zinc-blende AlAs [F-43m], zinc interstitial migration, path: the lowest for long-range travel, charge 0 / DFT-PBEsol (remark: a rival form or path lies close; not checked against measurements) / migration volume (positive if pressure raises the barrier): 2.9 Å³ / strain derivative of the migration barrier for biaxial strain in the (001) plane (tensile positive): -13 meV/% / min. dE_m/dε over orientations (uniaxial stress ∥ [110], tensile ε > 0): -45 meV/% / largest (most positive) strain coefficient of the migration energy among orientations, under uniaxial tension along [110]: 32 meV/%
fluorinated rutile SnO2(110), with 9.3 F per nm², reaction Sn(OCH3)3* + F* + Si(CH3)3(OCH3)(g) → Sn(OCH3)4* + SiF(CH3)3(g) at a top Sn atom (originally bonded to 5 O and 1 F), 1.29 nm² cell / HSE06-D3(BJ)//r2SCAN+rVV10 (remark: not checked against measurements; a state may be metastable; sensitive to the slab's thickness) / ΔE_rxn for the ligand-uptake step: -0.39 eV
a shorted capacitor of wurtzite Al0.86B0.14N (0001) between W(111) electrodes, 8 cation planes thick, ordered alloy with zigzag chains of the rarer cation, bcc W strained to fit the film, abrupt single-domain model / r2SCAN+rVV10 (remark: not checked against measurements) / out-of-plane polarization at the film center normalized to the bulk value: 99 %
β-Si3N4 (0001) surface without adsorbates, Cl atom (bonded to Ta; Cl-Ta 2.22 Å) of intact adsorbed TaCl5, θ = 0.67 nm⁻² / r2SCAN ΔSCF on r2SCAN+rVV10 geometries (remark: its lab check passed, but had no case like this; the surface is metastable, as it has a lower form; partly dissociated, with a bond stretched by over 18%; less sure, as electrons probably drifted into a level that the hole pulls down) / Cl 2p3/2 core ionization energy (relative to the vacuum level of the surface with no adsorbate, calibrated using one experimental peak): 205.49 eV
monoclinic ZrO2, magnesium replacing zirconium adjacent to nitrogen replacing oxygen, charge 0, spin 1/2, on the O site with 3 Zr at a mean 2.09 Å, about C1 symmetry, nucleus: Mg with 6 O at 2.01 to 2.30 Å and 1 N at 2.39 Å, part of the defect, 2.39 Å from the atom with the most spin / DD-PBE0 on HSE06 geometries (remark: the isotropic part lacks core polarization) / isotropic part of the ²⁵Mg hyperfine tensor: 2.71 MHz / ²⁵Mg axial hyperfine parameter b (A∥ = a + 2b): -0.27 MHz
SiO2(0001) face of α-quartz with a geminal silanol density of 9.7 per nm², reaction O-H* + AlMe3 → O-AlMe2* + CH4 (first ligand exchange), 1.44 nm² simulation cell / r2SCAN+rVV10 / q_Bader of the reacting H atom at the TS: 0.47 e / q_Bader of the reacting Al atom at the TS: 2.43 e / q_Bader of the reacting C atom at the TS: -0.67 e
interstitial H near SiO2 on Si-strained Si0.75Ge0.25(110), 9.4 Å into the Si0.75Ge0.25 from interface 2, bonded to 1 Ge + 1 Si at charge +1, bonded to 1 Si at charge -1, Fermi level at the VBM of Si0.75Ge0.25, against H2 molecules / DFT-r2SCAN (remark: one site in one model; includes a wider rearrangement of the stack; not checked against measurements) / ΔHf (q = +1): 1.28 eV / ΔHf (q = 0): 1.73 eV
single Cu adatom on monolayer h-BN under 1.5% of biaxial tension / rev-vdW-DF2 (remark: the same calculation in r2SCAN+rVV10 missed its lab check on barriers) / lowest hopping diffusion barrier: 0.093 eV
InSb (F-43m) with N replacing 3.12% of the Sb atoms (4.5×10²⁰ cm⁻³), periodically arranged neutral dopants, cell fixed to the undoped r2SCAN+rVV10 one / DFT-r2SCAN (remark: not checked against measurements) / mean Δa/a0 (free cell): -0.751 % / linear lattice strain per unit dopant concentration: -16.66 Å³ / calculated bandgap variation arising from impurity-induced lattice strain alone: 0.137 eV
fluorinated m-HfO2(-111), F areal density 18.3 × 10¹⁴ cm⁻², reaction Hf* + 4 F* + 4 CF3COOH(g) → Hf vacancy + Hf(CF3COO)4(g) + 4 HF(g) at a top Hf atom (originally bonded to 6 F; already out on the surface, 6.3 Å from its lattice site), restructured surface, 1.31 nm² supercell / HSE06-D3(BJ)//r2SCAN+rVV10 (remark: r2SCAN+rVV10 missed its lab check on which materials etch; the surface has many rebuilt forms, and lower ones may exist; the surface is metastable, as it has a lower form) / total reaction energy per atom removed: 3.21 eV
wurtzite AlN [P6_3mc], lithium replacing aluminum adjacent to zinc replacing aluminum, charge -1, spin 1, about Cs symmetry, nucleus: N with 3 Al at 1.83 to 1.85 Å and 1 Li at 1.93 Å, 3.41 Å from the atom with the most spin, mean of 2 alike / DFT-HSE06 / ¹⁴N A-tensor eigenvalue of smallest magnitude: 0.61 MHz / intermediate-magnitude principal value of the ¹⁴N hyperfine tensor: 1.39 MHz / ¹⁴N HFC tensor principal value of greatest magnitude: 4.30 MHz / core polarisation term of the ¹⁴N isotropic HFCC: -1.36 MHz
3C-SiC [F-43m], C on Si's site next to interstitial H, 3C polytype, charge 0, spin 1/2, about C3v symmetry, nucleus: Si with 4 C at 1.87 to 1.95 Å, 3.06 Å from the atom with the most spin, mean of 6 alike / DD-PBE0 on HSE06 geometries (remark: the isotropic part lacks core polarization) / ²⁹Si isotropic hf coupling (Axx + Ayy + Azz)/3: -10.3 MHz / ²⁹Si anisotropic hyperfine parameter b (with A∥ = a + 2b): -1.88 MHz